| Crystal | Space group | Case | Theory | Result |
|---|---|---|---|---|
| MgF2 | Imma | neutral F vacancy (2-fold site), 24-atom cell | PBE | net spin magnetic moment per cell 1 μ_B; maximum spin magnetic moment on a single atom 0.057 μ_B |
| PdSe2 | Pa-3 | substitutional Pt on the Pd site, 1/8 substitution | SevenNet-l3i5 (machine-learned potential) | ΔE_sub 0.1 eV |